We ran DFT-PBEsol on a neutral In-on-Hf antisite in Hf3InN4 (space group Pm-3m) (64-atom cell, from the pure elements) (remark: doubtful) and found that its E$_{form}$ is 4.5 eV.
When ordered FeSe$_{0.5}$Te$_{0.5}$ (space group P$\bar{6}$m2) is calculated with PET-OMat-S (machine-learned potential), the C$_{44}$ is 13.10 GPa.